{"formula": "bare Al(111)", "case": "surface Al atom (bonded to 9 Al, and to N of the adsorbate; 0.2 Å above the adsorbate-free surface's top heavy atom; one of 2 alike) beside intact adsorbed NH2, coverage 0.91 per nm²", "xc": "r²SCAN+rVV10", "shortest bond length Al-Al [Å]": 2.79, "longest bond length Al-Al [Å]": 3.00, "bond length Al-N (to the adsorbate) [Å]": 2.00}